Computed values

compound	space group	system	functional	energy relative to the unstrained cell [meV/atom]	mean in-plane stress, positive in tension [GPa]
Al2NP	Pmn21, No. 31	+3% equibiaxial strain in (001), other strain components zero	PET-OMAD-S (machine-learned potential)	24.42	8.408